Simulation summary

silicon dangling-bond defect with one germanium, one oxygen and one silicon neighbor close to the interface of SiO<sub>2</sub> on Si<sub>0.5</sub>Ge<sub>0.5</sub>(001) strained to the silicon lattice constant, 0.7 Å into the Si0.5Ge0.5 from interface 2, total charge -1, reaction: Si-H + H in a bond of the channel → bare Si + H2 / HISS + transition-state theory with a kT/h prefactor (remark: one path at one site in one model; the bonds that change differ from those named; the same calculation in HSE06 missed its lab check) / log10 of the zero-point-corrected forward rate per second (at 125 °C): -3.5 / log10 of the zero-point-corrected forward rate per second (at 400 °C): 3.5